Computed values

Task: estimate the r²SCAN+U result for BaCu4O4 (P4/nbm).
Answer: magnitude of e²qQ/h at the O site 5.38 MHz and frequency of the uppermost O NQR line 1.60 MHz

Task: estimate the r2SCAN meta-GGA result for Ba2Ru4Ge3As (Amm2).
Answer: magnitude of e²qQ/h at the As site 33.4 MHz and frequency of the uppermost As NQR line 16.9 MHz

Task: estimate the r2SCAN meta-GGA result for CaPd6Bi (P4/mmm).
Answer: magnitude of e²qQ/h at the Bi site 45.0 MHz and frequency of the uppermost Bi NQR line 7.50 MHz

Task: estimate the r²SCAN+U result for MgCoAs2O7 (P2_1/c).
Answer: magnitude of e²qQ/h at the Co site 85.4 MHz and frequency of the uppermost Co NQR line 17.4 MHz

Task: estimate the r2SCAN meta-GGA result for BaInGa2Ge (Imm2).
Answer: magnitude of e²qQ/h at the In site 107 MHz, frequency of the uppermost In NQR line 16.8 MHz, principal component of the electric field gradient at the germanium site 1.84 ×10²¹ V/m², ηQ(Ge) 0.93, magnitude of e²qQ/h at the Ge site 8.72 MHz and frequency of the uppermost Ge NQR line 1.34 MHz

Task: estimate the r2SCAN meta-GGA result for LaAu2Ga2Sn (P-3m1).
Answer: magnitude of e²qQ/h at the Ga site 31.2 MHz, frequency of the uppermost Ga NQR line 15.6 MHz, principal component of the electric field gradient at the tin site -6.03 ×10²¹ V/m² and ηQ(Sn) 0.00

Q: What does r²SCAN+rVV10 give for SrLaAuTe2Se (Cmcm)?
A: The magnitude of e²qQ/h at the La site is 17.6 MHz, the frequency of the uppermost La NQR line is 3.76 MHz, the principal component of the electric field gradient at the tellurium site is 29.2 ×10²¹ V/m², the ηQ(Te) is 0.07, the principal component of the electric field gradient at the selenium site is -16.2 ×10²¹ V/m² and the ηQ(Se) is 0.91.

Q: What does r2SCAN meta-GGA give for CsK2Au3 (P4/mmm)?
A: The magnitude of e²qQ/h at the K site is 1.03 MHz and the frequency of the uppermost K NQR line is 0.513 MHz.

Task: estimate the r²SCAN+U result for SrMnF6 (R-3).
Answer: magnitude of e²qQ/h at the Mn site 1.95 MHz, frequency of the uppermost Mn NQR line 0.586 MHz, principal component of the electric field gradient at the fluorine site 13.6 ×10²¹ V/m² and ηQ(F) 0.10

Q: What does r2SCAN meta-GGA give for Pd2PtB (Pmmn)?
A: The magnitude of e²qQ/h at the B site is 0.528 MHz and the frequency of the uppermost B NQR line is 0.271 MHz.

Q: What does r2SCAN meta-GGA give for La3GaCrS7 (P6_3)?
A: The magnitude of e²qQ/h at the Ga site is 5.50 MHz, the frequency of the uppermost Ga NQR line is 2.75 MHz, the principal component of the electric field gradient at the chromium site is 0.86 ×10²¹ V/m², the ηQ(Cr) is 0.00, the magnitude of e²qQ/h at the Cr site is 3.12 MHz and the frequency of the uppermost Cr NQR line is 1.56 MHz.

Task: estimate the r2SCAN meta-GGA result for BaSr2In2 (P4/mbm).
Answer: magnitude of e²qQ/h at the Sr site 17.2 MHz, frequency of the uppermost Sr NQR line 2.80 MHz, principal component of the electric field gradient at the indium site 8.93 ×10²¹ V/m², ηQ(In) 0.21, magnitude of e²qQ/h at the In site 167 MHz and frequency of the uppermost In NQR line 27.7 MHz

Q: What does r²SCAN+rVV10 give for C8H6BrCl3O (P-1)?
A: The magnitude of e²qQ/h at the Br site is 545 MHz and the frequency of the uppermost Br NQR line is 272 MHz.

Task: estimate the r2SCAN meta-GGA result for CaCoRuAs2 (I-4m2).
Answer: magnitude of e²qQ/h at the Co site 11.1 MHz, frequency of the uppermost Co NQR line 2.38 MHz, principal component of the electric field gradient at the ruthenium site 1.69 ×10²¹ V/m², ηQ(Ru) 0.00, magnitude of e²qQ/h at the Ru site 18.8 MHz and frequency of the uppermost Ru NQR line 5.64 MHz

Task: estimate the r2SCAN meta-GGA result for hexagonal Ho(OH)3.
Answer: magnitude of e²qQ/h at the H site 0.311 MHz and frequency of the uppermost H NQR line 0.234 MHz

Task: estimate the r²SCAN+U result for spinel Li2ZnMn3O8.
Answer: magnitude of e²qQ/h at the Mn site 11.6 MHz and frequency of the uppermost Mn NQR line 3.19 MHz

Q: What does r2SCAN meta-GGA give for SrLaAu4 (Immm)?
A: The magnitude of e²qQ/h at the La site is 27.6 MHz and the frequency of the uppermost La NQR line is 5.89 MHz.

Task: estimate the r2SCAN meta-GGA result for Hf2ZrP (Cmcm).
Answer: magnitude of e²qQ/h at the Zr site 29.7 MHz, frequency of the uppermost Zr NQR line 7.92 MHz, principal component of the electric field gradient at the phosphorus site -1.86 ×10²¹ V/m² and ηQ(P) 0.90

Task: estimate the r2SCAN meta-GGA result for CaV2O6 (C2/c).
Answer: magnitude of e²qQ/h at the V site 4.04 MHz and frequency of the uppermost V NQR line 0.839 MHz

Task: estimate the r2SCAN meta-GGA result for SrPdZrS3 (P2_1/m).
Answer: magnitude of e²qQ/h at the Zr site 23.4 MHz and frequency of the uppermost Zr NQR line 6.45 MHz

Q: What does r²SCAN+U give for Rb2SrPu2O7 (Aem2)?
A: The magnitude of e²qQ/h at the Sr site is 44.4 MHz and the frequency of the uppermost Sr NQR line is 7.39 MHz.

Q: What does r²SCAN+rVV10 give for CsRbMoS4 (P21/m)?
A: The magnitude of e²qQ/h at the Rb site is 8.83 MHz, the frequency of the uppermost Rb NQR line is 5.07 MHz, the principal component of the electric field gradient at the molybdenum site is -0.98 ×10²¹ V/m², the ηQ(Mo) is 0.41, the magnitude of e²qQ/h at the Mo site is 0.520 MHz and the frequency of the uppermost Mo NQR line is 0.151 MHz.

Q: What does r²SCAN+rVV10 give for RbKPbS2 (C2/m)?
A: The magnitude of e²qQ/h at the K site is 1.80 MHz, the frequency of the uppermost K NQR line is 0.908 MHz, the principal component of the electric field gradient at the lead site is -30.7 ×10²¹ V/m² and the ηQ(Pb) is 0.17.

Task: estimate the r2SCAN meta-GGA result for CuIn2SbO6 (R3).
Answer: magnitude of e²qQ/h at the Sb site 35.4 MHz and frequency of the uppermost Sb NQR line 10.6 MHz

Q: What does r2SCAN meta-GGA give for Ti3Pt3Al2 (P6_3/mcm)?
A: The magnitude of e²qQ/h at the Al site is 1.29 MHz and the frequency of the uppermost Al NQR line is 0.388 MHz.

Task: estimate the r²SCAN+U result for Mn2VSbO6 (P2_1/c).
Answer: magnitude of e²qQ/h at the V site 7.50 MHz, frequency of the uppermost V NQR line 1.54 MHz, principal component of the electric field gradient at the antimony site -1.74 ×10²¹ V/m², ηQ(Sb) 0.84, magnitude of e²qQ/h at the Sb site 22.8 MHz and frequency of the uppermost Sb NQR line 6.20 MHz

Q: What does r2SCAN meta-GGA give for Y4RuPd2 (R-3m)?
A: The magnitude of e²qQ/h at the Pd site is 51.0 MHz and the frequency of the uppermost Pd NQR line is 15.3 MHz.

Task: estimate the r2SCAN meta-GGA result for HfCuAs2 (P4/nmm).
Answer: magnitude of e²qQ/h at the Cu site 2.99 MHz and frequency of the uppermost Cu NQR line 1.50 MHz

Task: estimate the r²SCAN+U+rVV10 result for MnIn2Cl4 (Pbam).
Answer: magnitude of e²qQ/h at the In site 53.0 MHz and frequency of the uppermost In NQR line 8.24 MHz

Task: estimate the r2SCAN meta-GGA result for VCo4Zn3 (I4/mmm).
Answer: magnitude of e²qQ/h at the Co site 9.72 MHz and frequency of the uppermost Co NQR line 2.08 MHz

Task: estimate the r2SCAN meta-GGA result for NbCo3In2 (P4/mmm).
Answer: magnitude of e²qQ/h at the In site 109 MHz and frequency of the uppermost In NQR line 18.1 MHz

Task: estimate the r²SCAN+U result for CeMoBO6 (P2_1/c).
Answer: magnitude of e²qQ/h at the B site 2.68 MHz and frequency of the uppermost B NQR line 1.39 MHz